Simulation summary

PBE0-D3(BJ) predicts that gaseous In(tfac)3 (tfac: trifluoroacetylacetonato) has a molecular dipole moment of 3.65 D, an energy of the highest-lying occupied molecular orbital of -7.50 eV, a calculated HOMO–LUMO gap of 5.23 eV, a zero-point correction of 708.4 kJ mol⁻¹, a S° at T = 298 K of 868 J/(mol K) and a harmonic wavenumber of the strongest infrared band of 1679 1/cm.